Computed values

| compound | symmetry | functional | fraction of electron scattering due to polar phonons in the pure crystal at 300 K [%] | ratio of the maximum n-type power factor along the best axis to the worst-axis power factor at the same carrier concentration (AMSET, 300 K) | AMSET power factor at 300 K and optimal electron doping along the most favourable axis [μW/(cm K²)] | electrical conductivity σ calculated with AMSET for 10¹⁹ cm⁻³ electron doping at 300 K [S/cm] | AMSET carrier mobility at an n-type doping level of 10¹⁹ cm⁻³ and T = 300 K [cm²/Vs] |
|---|---|---|---|---|---|---|---|
| tetragonal TlInSe2 (thallium indium selenide) | I4/mcm | AMSET without the carriers' screening of phonons (r²SCAN's bands fitted to HSE06's, with spin-orbit coupling) | 99 | 2.6 | 3.7 | 38 | 23 |